Simulation summary

Pb₂ZnHgTe₄ [P2/m], external pressure of 4.5 GPa / r²SCAN / longest Hg bond length in the first coordination shell 2.992 Å / volumetric strain -7.603 %
HgSb₂SeSCl₂ [Cm], (100) biaxial strain, ε = -2% / HSE06 / longest Hg bond length in the first coordination shell 3.844 Å
Zn₂HgTe₃ [P1] / r²SCAN / longest Hg bond length in the first coordination shell 3.151 Å
ordered Hg₀.₇₅Zn₀.₂₅Se [Amm2], (100) biaxial strain, ε = +1% / r²SCAN / longest Hg bond length in the first coordination shell 2.701 Å / lattice strain perpendicular to the (100) planes -0.978 %
Cd2HgS2Te [Cm], at 3 GPa / HSE06 / longest Hg bond length in the first coordination shell 2.765 Å / volumetric strain -5.047 %
HgN₂ [C2/m], external pressure of 1 GPa / GGA-PBEsol / longest Hg bond length in the first coordination shell 3.461 Å / volumetric strain -18.21 %
HgGeTe [C2/m], external pressure of 0.5 GPa / GGA-PBEsol / longest Hg bond length in the first coordination shell 3.370 Å / volumetric strain -1.730 %
Ag2HgGeSe4 [Pmn21], -1% biaxial strain in the (001) plane / r²SCAN / longest Hg bond length in the first coordination shell 2.723 Å / lattice strain perpendicular to the (001) planes 0.877 %